Calculated properties

crystal  system  functional  remark  lowest Γ-point optical phonon frequency (48-atom cell, no LO-TO splitting) [1/cm]  frequency of the highest zone-center optical mode (48 atoms per cell, no LO/TO splitting) [1/cm]
periodic stack of TiO2 and HfO2 (110) layers sharing one rutile lattice  3 and 1 cation planes in turn, stress-free, space group Pm  DFT (PBEsol)  not checked against measurements; the rutile cell can't hold a distortion that may lower it  43  879